Q: What does r2SCAN meta-GGA give for interstitial nitrogen (N(i)) diffusion in rock-salt magnesium monoxide (singly positive, unpaired electrons: 2)?
A: The migration barrier for 3D diffusion is 2.39 eV.

Q: What does r²SCAN+rVV10 with HSE06 band edges give for a sulfur-on-oxygen substitution (S(O)) in C20H14O2 (P-1, triclinic) (at the chemical potentials of the host's decomposition phases)?
A: The defect formation energy at the valence band maximum (q = +1) is -0.37 eV, the defect formation energy at the valence band maximum (q = 0) is 0.03 eV and the defect formation energy at the valence band maximum (q = -1) is 3.88 eV.

Q: What does r²SCAN with HSE06 band edges give for a niobium-on-titanium substitution (Nb(Ti)) in ordered inverse spinel dimagnesium titanate?
A: The 300 K emission peak width (FWHM) for capture of a VBM hole by the 0 charge state is 0.69 eV.

Q: What does HSE06 on a learned potential's paths give for barium vacancy diffusion in barium disilicate (BaSi2O5) (Pnma, orthorhombic) (ion charge: 2, path: the easiest)?
A: The migration barrier Em is 1.52 eV.

Q: What does r²SCAN with HSE06 band edges give for a nitrogen-on-oxygen substitution (N(O)) in MgGe2O5 (P-1, triclinic) (on the 2i (0.41, 0.2, 0.0) site)?
A: The unpaired electron count at charge +3 is 0.00, the unpaired electron count at charge +2 is 1, the unpaired electron count at charge +1 is 0.00, the unpaired electron count at charge 0 is 1 and the unpaired electron count at charge -1 is 0.00.

Q: What does HSE06 hybrid DFT give for the (100) face of La2Si3O9 (C2/m, monoclinic) (terminated by O over LaO, from the bulk band edges)?
A: The VBM depth below vacuum is 7.11 eV.

Task: estimate the r²SCAN+rVV10 with HSE06 band edges result for a molybdenum vacancy (V(Mo)) in molybdenum sulfoselenide (MoSeS) (P-6m2, hexagonal) (1d site at (1/3, 2/3, 0.5)).
Answer: (+/0) defect level above the top of the valence band 0.29 eV, (+/0) defect level below the bottom of the conduction band 0.70 eV, (0/-) defect level above the top of the valence band 0.79 eV and (0/-) defect level below the bottom of the conduction band 0.20 eV

Task: estimate the r²SCAN with HSE06 band edges result for the hydrogen interstitial (H(i)) in antifluorite dimagnesium silicide (at the defect's most favorable μ limit) (remark: further charges may be stable).
Answer: defect formation energy E^f for a mid-gap Fermi level 1.44 eV